According to DD-PBE0, O interstitial in amorphous In-Ga-Zn-O (In:Ga:Zn = 10:1:1) (peroxide site, bond lengths at q = 0: O(1)–Ga 1.87 Å, O(1)–In 2.24 Å, O(2)–In 2.21 and 2.30 Å) (remark: a learned potential made the glass; not checked against measurements, and a related check on crystals missed; a single hole may be bound too weakly; one site in one model) has a (-/0) thermodynamic transition level below the conduction band edge of -0.12 eV, a (2-/-) thermodynamic transition level below the conduction band edge of 1.33 eV, a (-/0) thermodynamic transition level above the valence band edge of 2.89 eV and a (2-/-) thermodynamic transition level above the valence band edge of 1.44 eV.
According to DD-PBE0, the chlorine-on-oxygen substitutional defect in amorphous indium-gallium-zinc oxide (In:Ga:Zn molar ratio of 3:2:1) (O site, original bond lengths Ga–O 1.89 Å, Zn–O 1.94 Å, In–O 2.18 and 2.49 Å) (remark: a learned potential made the glass; not checked against measurements; one site in one model) has a (-/+) thermodynamic transition level below the conduction band edge of -0.94 eV.
At the DD-PBE0 level, Cl on O's site in amorphous In-Ga-Zn oxide (In:Ga:Zn = 1:2:1) (at an O site originally bonded to Zn at 1.93 Å, Zn at 1.94 Å, Zn at 2.01 Å, Ga at 2.02 Å) (remark: a learned potential made the glass; not checked against measurements; one site in one model) shows a (-/+) thermodynamic transition level below the conduction band edge of -0.75 eV.
According to r2SCAN, interstitial O in amorphous In-Ga-Zn oxide (In:Ga:Zn = 1:1:2) (at a site where it rests at charge 0 as a peroxide ion, with O bonded to Ga at 1.96 Å, Zn at 2.06 Å, and O bonded to Ga at 1.88 Å, Zn at 1.93 Å) (remark: a learned potential made the glass; not checked against measurements, and a related check on crystals missed; a single hole may be bound too weakly; one site in one model) has a (2-/-) thermodynamic transition level below the conduction band edge of 0.84 eV and a (2-/-) thermodynamic transition level above the valence band edge of 0.48 eV.
According to r2SCAN, N-doped amorphous In-Zn-O (one N_O, In:Zn = 1:3) (O site originally coordinated by four Zn atoms at 1.96, 1.96, 2.00 and 2.05 Å) (remark: a learned potential made the glass; not checked against measurements, and a related check on crystals missed; a single hole may be bound too weakly; one site in one model; the holes would rather be in the valence band) has a (0/+) thermodynamic transition level below the conduction band edge of 1.19 eV and a (0/+) thermodynamic transition level above the valence band edge of -0.18 eV.
At the DD-PBE0 level, the nitrogen-on-oxygen substitutional defect in amorphous indium-gallium-zinc oxide (In:Ga:Zn molar ratio of 1:3:2) (O site originally coordinated by two Ga at 1.82 and 1.83 Å and one Zn at 1.99 Å) (remark: a learned potential made the glass; not checked against measurements, and a related check on crystals missed; a single hole may be bound too weakly; one site in one model) shows a (0/+) thermodynamic transition level below the conduction band edge of 1.79 eV, a (-/0) thermodynamic transition level below the conduction band edge of 1.66 eV, a (0/+) thermodynamic transition level above the valence band edge of 2.19 eV and a (-/0) thermodynamic transition level above the valence band edge of 2.32 eV.
At the r2SCAN level, low-density amorphous InGaZnO4 (mass density 4.75 g/cm³) containing an O_i defect (local structure when q = 0: peroxide unit, one O bound to Ga/Ga at 1.90/1.95 Å, the other to Zn/In at 2.07/2.33 Å) (remark: a learned potential made the glass; not checked against measurements, and a related check on crystals missed; a single hole may be bound too weakly; one site in one model) shows a (-/0) thermodynamic transition level below the conduction band edge of 0.82 eV, a (2-/-) thermodynamic transition level below the conduction band edge of 0.92 eV, a (-/0) thermodynamic transition level above the valence band edge of 0.78 eV and a (2-/-) thermodynamic transition level above the valence band edge of 0.68 eV.
According to r2SCAN, a-Ga2O3 with interstitial H (mean over samples) (remark: a learned potential made the glass; not checked against measurements; the RPA puts such levels lower in energy) has a (+1/-1) CTL below the CBM (minimum-energy site for each charge, hydridic H only at -1) of -0.37 eV and a CTL (+1/-1) depth from the CBM, most stable site at each charge of -0.23 eV.